DFT results

With Eliashberg theory (on r²SCAN's linear response, with PBEsol's spin-orbit correction), we obtain for NNbTa (P4/nmm, No. 129) a ξ0 (clean limit, r2SCAN + any SOC correction) of 176 nm, a λ⟨ω²⟩ (r2SCAN, with any SOC correction) of 429 meV² and an electron-phonon-coupling-weighted log-average phonon energy of 19.6 meV.

With Eliashberg theory (on r²SCAN's linear response, with PBEsol's spin-orbit correction), we obtain for SbSiTe3 (R3m, No. 160) a ξ0 (clean limit, r2SCAN + any SOC correction) of 80 nm, a λ⟨ω²⟩ (r2SCAN, with any SOC correction) of 100 meV² and a r2SCAN logarithmically averaged phonon energy ħω_log, with the spin-orbit coupling correction if any of 7.4 meV.

Calculations on PbTl (R-3m, No. 166) with Eliashberg theory (on r²SCAN's linear response, with PBEsol's spin-orbit correction) yield a ξ0 (clean limit, r2SCAN + any SOC correction) of 92 nm, a product λ⟨ω²⟩ of EPC constant and mean square phonon frequency of 33.6 meV² and a r2SCAN logarithmically averaged phonon energy ħω_log, with the spin-orbit coupling correction if any of 3.9 meV.

With Eliashberg theory (on r²SCAN's linear response, with PBEsol's spin-orbit correction), we obtain for TaV2C (I4/mmm) (spin-orbit: if heavy) a ξ0 (clean limit, r2SCAN + any SOC correction) of 2094 nm and a λ⟨ω²⟩ (r2SCAN, with any SOC correction) of 420 meV².

Calculations on Ca2AuIn8 (P4/mmm) with Eliashberg theory (on r²SCAN's linear response, with PBEsol's spin-orbit correction) yield a ξ0 (clean limit, r2SCAN + any SOC correction) of 391 nm, a λ⟨ω²⟩ (r2SCAN, with any SOC correction) of 67 meV² and a r2SCAN logarithmically averaged phonon energy ħω_log, with the spin-orbit coupling correction if any of 7.1 meV.

Calculations on Hf8N5 (P-4m2) with Eliashberg theory (on r²SCAN's linear response, with PBEsol's spin-orbit correction) yield a ξ0 (clean limit, r2SCAN + any SOC correction) of 129 nm, a λ⟨ω²⟩ (r2SCAN, with any SOC correction) of 628 meV² and a r2SCAN logarithmically averaged phonon energy ħω_log, with the spin-orbit coupling correction if any of 17.1 meV.

Calculations on HfRhSi (Pnma) with Eliashberg theory (on r²SCAN's linear response, with PBEsol's spin-orbit correction) yield a ξ0 (clean limit, r2SCAN + any SOC correction) of 46 nm, a λ⟨ω²⟩ (r2SCAN, with any SOC correction) of 322 meV² and an electron-phonon-coupling-weighted log-average phonon energy of 16.1 meV.

With Eliashberg theory (on r²SCAN's linear response, with PBEsol's spin-orbit correction), we obtain for ordered Hf0.5Zr2.5N2 (C2/m, No. 12) a ξ0 (clean limit, r2SCAN + any SOC correction) of 96 nm, a λ⟨ω²⟩ (r2SCAN, with any SOC correction) of 643 meV² and a r2SCAN logarithmically averaged phonon energy ħω_log, with the spin-orbit coupling correction if any of 22.5 meV.